r²SCAN gives a random mixed crystal of SrZnAs0.233Sb0.767F (P4/nmm) a mixing energy of 5.1 meV atom⁻¹, a regular-solution coefficient of the mixing energy of 0.114 eV per shared site, a mass density of 5.53 g/cm3 and a volume expansion relative to Vegard's rule of 0.2 %. r2SCAN+rVV10 predicts that a random mixed crystal of Ge0.75Ag0.25S (Pnma) (remark: The cell didn't keep the structure that is given, since its atoms moved up to 1.5 Å from their sites and it was strained by 4%, so its values are those of a distorted form) has a mixing energy of 16.8 meV atom⁻¹, a regular-solution coefficient of the mixing energy of 0.179 eV per shared site, a mass density of 4.34 g/cm3 and a volume expansion relative to Vegard's rule of 7.3 %.